Computed values

1,4-di-tert-butyl-1,4-diazabutadiene adsorbed on hydroxylated α-Al2O3(0001), with 15.3 bridging OH per nm² (coverage 0.73 per nm², intact) was studied in RPBE-D3//r²SCAN+rVV10 (remark: not checked against measurements), where its adsorption energy (negative if bound) equals -0.96 eV. Si(OEt)4 adsorbed on α-quartz SiO2(0001) with 9.7 geminal silanols per nm² (non-dissociative adsorption, θ = 0.70 nm⁻²) was studied in RPBE-D3//r²SCAN+rVV10 (remark: the same calculation in r2SCAN+rVV10 missed its lab check), where its adsorption energy (negative if bound) equals -0.70 eV. octafluorocyclobutane adsorbed on bare Si(100), with buckled dimers (p(2×2)) (non-dissociative adsorption, θ = 0.85 nm⁻²) was studied in ωB97M-V//r²SCAN+rVV10 (remark: the same calculation in r2SCAN+rVV10 missed its lab check; at best metastable, as a reacted form is lower in r2SCAN+rVV10), where its adsorption energy (negative if bound) equals -0.44 eV. Within HSE06-D3//r²SCAN+rVV10, atomic O adsorbed on hydroxylated monoclinic HfO2(-111), with 2.3 terminal OH, 2.3 bridging OH and 2.3 H2O per nm² (adsorbate density 0.76 nm^-2) (remark: not checked against measurements) is found to have an adsorption energy (negative if bound) of -2.28 eV and an adsorption energy (against half a free O2 molecule) of 0.43 eV. aminobenzene on an otherwise adsorbate-free Mo(110) facet (non-dissociative adsorption, θ = 0.89 nm⁻²) was studied in rev-vdW-DF2 (remark: the same calculation in r2SCAN+rVV10 missed its lab check), where its adsorption energy (negative if bound) equals -3.16 eV. the AlHCl2 adsorbate on Cu(111) was studied in r²SCAN+rVV10//rev-vdW-DF2 (remark: the same calculation in rev-vdW-DF2 missed its lab check), where its adsorption energy (negative if bound) equals -1.88 eV and its formation energy (against Al(s), HCl(g) and H2(g)) equals -3.55 eV. Within r²SCAN+rVV10//rev-vdW-DF2, the CH3NH2 adsorbate on Ru(10-15) (remark: the same calculation in rev-vdW-DF2 missed its lab check) is found to have an adsorption energy (negative if bound) of -1.72 eV and a formation energy (against CH4(g), NH3(g) and H2(g)) of -0.57 eV. N2 adsorbed on the Ir(111) surface precovered with 3.9 × 10^14 NH/cm² (slab area 1.03 × 10⁻¹⁴ cm² per cell) was studied in RPBE//rev-vdW-DF2 (remark: the same calculation in rev-vdW-DF2 missed its lab check on clean surfaces; the layer rearranges into a lower form than its reference; the search may have missed a lower arrangement of the layer), where its adsorption energy (negative if bound) equals -0.08 eV and its change in adsorption energy from the clean surface (positive if weaker) equals 0.09 eV.